Calculated properties

crystal, space group, functional, result
RbNp(PO4)2, C2/m, r2SCAN+U, mean Bader charge (Rb) 0.92 e; mean Bader charge (Np) 2.90 e; mean Bader charge (P) 3.86 e; mean Bader charge (O) -1.44 e
VIr, Cmcm, r2SCAN meta-GGA, mean Bader charge (V) 1.18 e; mean Bader charge (Ir) -1.18 e
Cm3AsS5Cl2, Cc, r2SCAN meta-GGA, mean Bader charge (Cm) 1.94 e; mean Bader charge (As) 0.82 e; mean Bader charge (S) -1.03 e; mean Bader charge (Cl) -0.74 e
LiHgPd2F8, C2/m, r2SCAN meta-GGA, mean Bader charge (Li) 0.93 e; mean Bader charge (Hg) 1.37 e; mean Bader charge (Pd) 1.42 e; mean Bader charge (F) -0.64 e